TaFeRh₆ (#123); PBEsol+SOC; average DOS within approximately ±0.2 eV of the Fermi level: 0.734 states/eV per atom; maximum local spin moment: 2.982 μ_B; maximum absolute local orbital moment: 0.078 μ_B